DFT results

Calculations on the gas-phase dissociation Hf(NMe2)3(OSiH3)⁻ → Hf(NMe2)2(OSiH3)⁻ + NMe2 with ωB97M-V//ωB97X-D3(BJ) (remark: not checked against measurements; the ion is at best metastable) yield a dissociation energy D_0 of 3.17 eV.
Calculations on the gas-phase dissociation Ru(vtms)(CO)3⁺ → Ru(CO)3⁺ + SiMe3(vinyl) (vtms: vinyltrimethylsilane) with ωB97M-V//ωB97X-D3(BJ) (remark: not checked against measurements; far from the other functionals) yield a dissociation energy D_0 of 2.09 eV.
Calculations on the gas-phase dissociation Pd(MeCp)(allyl)⁻ (rearranged) → Pd(MeCp) + allyl⁻ with ωB97M-V//ωB97X-D3(BJ) (remark: not checked against measurements) yield a dissociation energy D_0 of 2.83 eV.
With ωB97M-V//ωB97X-D3(BJ), we obtain for the gas-phase dissociation SiF3(iPr-amd)⁻ → SiF2(iPr-amd)⁻ (rearranged) + F (iPr-amd: N,N'-diisopropylacetamidinato) (remark: not checked against measurements; the ion is at best metastable; a dipole-bound anion wouldn't show in this basis) a dissociation energy D_0 of 5.01 eV.
With ωB97M-V//ωB97X-D3(BJ), we obtain for the gas-phase dissociation AsMe2(OSiMe3)⁺ → AsMe2⁺ + OSiMe3 (remark: not checked against measurements) a dissociation energy D_0 of 3.54 eV.
With ωB97M-V//ωB97X-D3(BJ), we obtain for the gas-phase dissociation TeH(NEt2)⁺ → Te(NEt2) + H⁺ (remark: not checked against measurements; the ion is at best metastable) a dissociation energy D_0 of 8.64 eV.
With ωB97M-V//ωB97X-D3(BJ), we obtain for the gas-phase dissociation Pt(MeCp)HMe2⁻ (rearranged) → PtHMe2⁻ + MeCp (remark: not checked against measurements) a dissociation energy D_0 of 1.40 eV.
With ωB97M-V//ωB97X-D3(BJ), we obtain for the gas-phase dissociation In(NH2)(NHtBu)2⁻ → In(NH2)(NHtBu)⁻ + NHtBu (remark: not checked against measurements) a dissociation energy D_0 of 1.56 eV.
With ωB97M-V//ωB97X-D3(BJ), we obtain for the gas-phase dissociation GaCl2(hfac)⁺ → GaCl(hfac)⁺ + Cl (hfac: hexafluoroacetylacetonato) (remark: not checked against measurements) a dissociation energy D_0 of 1.55 eV.
Calculations on the gas-phase dissociation Co(NH2)(iPr-amd)⁻ → Co(iPr-amd) + NH2⁻ (iPr-amd: N,N'-diisopropylacetamidinato) with ωB97M-V//ωB97X-D3(BJ) (remark: not checked against measurements) yield a dissociation energy D_0 of 3.43 eV.
Calculations on the gas-phase dissociation MnCp(CO)2(NCMe)⁺ → Mn(CO)2(NCMe) + Cp⁺ (NCMe: acetonitrile) with ωB97M-V//ωB97X-D3(BJ) (remark: not checked against measurements; the double hybrid and the other functionals disagree; spin-contaminated) yield a dissociation energy D_0 of 6.15 eV.
Calculations on the gas-phase dissociation MgCp2(OH2)⁻ (rearranged) → MgCp(OH2) + Cp⁻ with ωB97M-V//ωB97X-D3(BJ) (remark: not checked against measurements; more diffuse functions might bind the anion more) yield a dissociation energy D_0 of 1.73 eV.